First-principles data

r2SCAN gives the (11-20) surface of SnGe3 (space group R3m) (6.3 Å film, hydrogen-capped) a VBM depth below vacuum of 4.74 eV.
HSE06 gives a nanosheet of In2SiS3 (space group P-1) (2 layers) a VBM depth below vacuum of 5.18 eV.
r2SCAN predicts that the (001) surface of MgB2C2 (space group Pnnm) (6.9 Å film) has a VBM depth below vacuum of 5.11 eV.
r2SCAN+rVV10 predicts that a Ti substitutional on Sc in a sheet of ScPS4 (1 in 6) has a VBM depth below vacuum of 5.55 eV.
PBEsol gives the (010) surface of MgHf2O5 (space group Cmcm) (10.3 Å film) a VBM depth below vacuum of 7.11 eV.
HSE06 predicts that the (110) surface of TiSiC2 (space group Pmc2_1) (11.4 Å film) has a VBM depth below vacuum of 4.70 eV.
r2SCAN predicts that the (100) surface of ordered Sn0.4Ge0.6Se0.2Te0.8 (space group Imm2) (8.4 Å film) has a VBM depth below vacuum of 4.60 eV.
r2SCAN predicts that the (110) surface of Sr3PbTe4 (space group P4/mmm) (13.1 Å film) has a VBM depth below vacuum of 4.80 eV.
PBEsol predicts that the (100) surface of RaFAt (space group P4/nmm) (9.6 Å film) has a VBM depth below vacuum of 4.83 eV.
HSE12+SOC predicts that the (110) surface of BaSiF6 (space group Fm-3m) (15.1 Å film) has a VBM depth below vacuum of 9.38 eV.
HSE06 predicts that a sheet of HgPH3 (space group P21/m) (2 layers) has a VBM depth below vacuum of 5.27 eV.
When ZnTe (phase not stated) is measured, the ionisation energy is 5.76 eV (photothreshold). PBEsol predicts that the (100) surface of ZnTe (space group P4_2/mnm) (7.4 Å film) has a VBM depth below vacuum of 5.06 eV.